We ran HISS on the (11-20) surface of dhcp iron monohydride (film 5.2 angstroms in thickness) and found that its work function is 3.37 eV. When the (100) surface of In2GaP2Sb (I-4m2) (film 6.3 angstroms in thickness) is calculated with SCAN+rVV10 (remark: doubtful), the work function is 4.67 eV.